RuAl2 (space group I4/mmm) was studied in Boltzmann transport at a constant relaxation time (r2SCAN's bands fitted to HSE06's, with spin-orbit coupling), where its p-type Nv*K* at 600 K and a carrier density of 10²⁰ cm⁻³ equals 4.8.